Calculated properties

An O atom (bonded to 3 Ga; 3.77 Å from the defect) at an O vacancy (charge +2; the missing O was bonded to 2 In and 1 Zn; nearest metals In at 2.0 Å, In at 2.1 Å, Zn at 2.8 Å, Zn at 3.5 Å and Ga at 3.6 Å) in amorphous-phase InGaZnO4 was studied in HSE06 on r²SCAN geometries (remark: such values missed their lab check; a learned potential made the glass; includes a lasting rearrangement of the glass), where its ¹⁷O quadrupole coupling C_Q (eQV_zz/h) equals 6.10 MHz.